Calculations on gaseous TiFCl (name: chlorofluorotitanium) with G0W0@ωB97X-D3(BJ)//ωB97X-D3(BJ) (remark: not checked against measurements) yield a BE of occupied level 7 (levels counted from the highest, degeneracies grouped) of 15.2 eV, a BE of occupied level 8 (levels counted from the highest, degeneracies grouped) of 24.1 eV and a BE of occupied level 9 (levels counted from the highest, degeneracies grouped) of 35.2 eV.
Calculations on an O atom (bonded to 1 In and 2 Ga at 1.84 to 2.12 Å) (the higher in coupling of 2 such) in amorphous In-Ga oxide (In:Ga = 1:2) (defect-free, quenched sample 4) with r2SCAN with semicore states (remark: such values missed their lab check; a learned potential made the glass; the sign means little, as η is near 1) yield a nuclear quadrupole coupling constant C_Q of ¹⁷O of 4.83 MHz.
With PBEsol, we obtain for an adsorbed Ir monomer on fully F-capped Si(111) (one F per topmost Si) (remark: the same calculation in r2SCAN+rVV10 missed its lab check on barriers; it lies within the top layers, so is no ordinary adatom; the saddle lies beneath the surface; an idealized termination) a surface migration energy by the hopping mechanism, easiest direction of 0.329 eV.
With r2SCAN+rVV10, we obtain for 1H-MoS2 monolayer (free-standing) with one upper-face S replaced by O, plus one Se atom (at the top of the permeation barrier) (remark: bonds of the sheet break open; new bonds form within the sheet) a largest harmonic wavenumber from the guest-only partial Hessian (sheet frozen) of 300 cm⁻¹ and a 2nd highest harmonic wavenumber of the guest with the sheet frozen of 147 cm⁻¹.